## InGaZnO$_{4}$ in the amorphous state, O atom (of a hydroxyl; neighbours In at 2.24 Å (which has 5 O), In at 2.28 Å (6 O), In at 2.40 Å (5 O); H at 0.973 Å; 0.97 Å from the defect) at interstitial H (charge -1; as a hydroxyl; nearest metals Zn at 2.4 Å, Zn at 2.6 Å, In at 2.8 Å, In at 2.8 Å and In at 2.9 Å)
HSE06 on r²SCAN geometries results
remark: such values missed their lab check; a learned potential made the glass; it may ionize in a larger cell; metals trap two of the electrons, and in HSE06 such forms are almost never as stable as charge +1
C_Q(¹⁷O): -6.25 MHz
η$_{Q}$: 0.43